DFT results

HSE06-D3(BJ)//r2SCAN+rVV10 run on amorphous Ta2O5 with 4.7×10¹⁴ OH/cm², reaction O-H* + Hf(NMe2)4 → O-Hf(NMe2)3* + HNMe2 (Hf(NMe2)4 = tetrakis(dimethylamido)hafnium) at a full inhibitor layer of bis(dimethylamino)dimethylsilane (bound by SiMe2(NMe2)2 + H* → SiC4H12N* + C2H7N; 3.1 per nm²), less one molecule per cell,, simulation cell cross-section 1.27 nm² (remark: not checked against measurements; one patch of a glass that a learned potential made; the slab has a lower form) finished: energy of the adsorbed products relative to the separated reactants = -1.51 eV, reaction energy between isolated reactants and isolated products = -1.34 eV